CsCu2Cl3 (space group Cmcm, No. 63) (ε_biax = +1.6% in the (001) plane, all other strains zero) was studied in DFT-r2SCAN, where its electron band mass equals 0.43 m_e.